NH3 adsorbed on Ru(10-15) precovered with 1.2 dmpd per nm², 1.69 nm² cell, dmpd: 2,4-dimethylpentadienyl | rev-vdW-DF2 (remark: this method missed its lab check on clean surfaces; the clean surface's cell may differ in width) | change in adsorption energy from the clean surface (positive if weaker) 0.14 eV